DFT results

Q: What does rev-vdW-DF2 give for the reaction CH$_2$C(CH)N* → CH$_2$CN* + CH* on Al/Cu-terminated η2-CuAl(001) (axes b < c < a)?
A: The C···C distance in the TS, breaking bond is 2.23 Å, the ν$_{imag}$ of the transition state (magnitude, slab frozen) is 377 cm⁻¹, the Bader charge on the adsorbate in the transition state (net) is -2.85 e and the ZPE(TS) − ZPE(reactant state) is -0.11 eV.

Q: What does rev-vdW-DF2 give for cyclo[C(O)CCCHCHCH]* → CCCHCHCHCO* on Ir(100)?
A: The C···C distance in the TS, breaking bond is 2.01 Å, the ν$_{imag}$ of the transition state (magnitude, slab frozen) is 347 cm⁻¹, the Bader charge on the adsorbate in the transition state (net) is -0.73 e and the ZPE(TS) − ZPE(reactant state) is -0.06 eV.

Task: estimate the rev-vdW-DF2 result for the CH$_2$CH* → CH$_2$* + CH* step on the ScSi(010) slab with Sc and Si in its terminating layer (bulk axis order c < a < b).
Answer: C···C distance in the TS, breaking bond 2.22 Å, ν$_{imag}$ of the transition state (magnitude, slab frozen) 551 cm⁻¹, Bader charge on the adsorbate in the transition state (net) -2.27 e and ZPE(TS) − ZPE(reactant state) -0.14 eV

Task: estimate the rev-vdW-DF2 result for CHCHCHCHCH(ads) → CHCHCHCH(ads) + CH(ads) on Ni$_2$Al$_3$(10$\bar{1}$1) with Al termination.
Answer: C···C distance in the TS, breaking bond 2.01 Å, ν$_{imag}$ of the transition state (magnitude, slab frozen) 325 cm⁻¹, Bader charge on the adsorbate in the transition state (net) -3.68 e and ZPE(TS) − ZPE(reactant state) -0.05 eV